Simulation summary

## CsRbSn2Bi2 (P-6m2)
r²SCAN+rVV10 results
cell volume per atom: 41.1 Å3/atom